Simulation summary

According to PBE0-D3(BJ)//ωB97X-D3(BJ), gaseous Ir(CH3CH2O)F5 (remark: the doublet is spin-contaminated, so the true gap may be twice this; strong spin-orbit coupling is left out) has an energy of the doublet relative to the quartet of 35.7 kJ/mol.
According to PW6B95-D3(BJ)//ωB97X-D3(BJ), gaseous Ru(CH3)2F3 has an energy of the doublet relative to the quartet of 21.7 kJ/mol.
According to r2SCAN-D4//ωB97X-D3(BJ), gaseous Co(SiClF2)(tmeda)Cl (tmeda: tetramethylethylenediamine) has an energy of the doublet relative to the quartet of 20.1 kJ/mol.